Crystal, Space group, System, Method, Remark, Mean electron mass [m_e]
In4GaP5, Imm2, "+3% uniaxial strain along [001], other dimensions held", PBE, doubtful: the gap is so narrow that the bands may be inverted, 0.03
ordered CuIn0.5Al0.5O2, "P-6m2, hexagonal", at 6 GPa, PBE+D3, doubtful: the differences between the cells may be largely numerical noise or rounding, 0.61